Calculated properties

crystal  system  theory  remark  result
Cu (111), bare  HfI4 adsorbed on a full inhibitor layer of pyridine (bound by pyridine → C5H4N* + ½ H2; 4.7 per nm²), less one molecule per cell,, 1.48 nm² periodic slab, gas held at 10 Pa  transition-state theory on rev-vdW-DF2//r2SCAN+rVV10  not checked against measurements; the inhibitors move aside, over an unknown barrier; with estimated vibrations  log10 of the equilibrium fractional coverage by the intact molecule at 250 °C, ignoring reactions -4.0
O vacancy with added N near the amorphous SiO2/amorphous InGaZnO4 interface (model 2)  5.7 Å into the a-SiO2 from interface 1  DFT-HSE06  one site in one model; this method missed its lab check  Fermi contact coupling of 14N at the atom carrying the most spin, charge state +1 29.4 MHz
AlN(0001) (initially 0.75 ML NH2 + 0.25 ML NH3 filling the Al top sites) with 3.0 Cl atoms per nm² in place of NH2  reaction NH2(surface) + HCl(g) → Cl(surface) + NH3(g), 1.00 nm² slab cell  HSE06//r2SCAN+rVV10  not checked against measurements; the polar slab has an unscreened field  mean energy change of the reaction on going from zero to this coverage -1.00 eV; ΔE_r averaged over the coverage interval starting at 1.0 nm⁻² and ending at this coverage -0.94 eV
gaseous SiMe2(SiMe3)  name: dimethyl(trimethylsilyl)silicon  ωB97X-D3(BJ)  -  ZPE correction 5.061 eV